Computed values

1. atomic C adlayer on the Mo/Si-terminated (110) surface of tetragonal MoSi2, 1.25 nm² surface supercell: RPBE//rev-vdW-DF2 (remark: not checked against measurements; the surface itself rearranges; may be far too high, as forms that rebuild the surface were set aside) adlayer formation energy per adsorbate at 8.8/nm², with gaseous CH4 and H2 as reference states 2.66 eV
2. molybdenum (321) substrate carrying an adsorbed layer of atomic fluorine, 1.11 nm² surface supercell: optB88-vdW//rev-vdW-DF2 mean reaction energy per adsorbate for forming the adlayer from F2(g), at 17.1 nm⁻² -3.87 eV, mean reaction energy per adsorbate for forming the adlayer from F2(g), at 18.0 nm⁻² -3.80 eV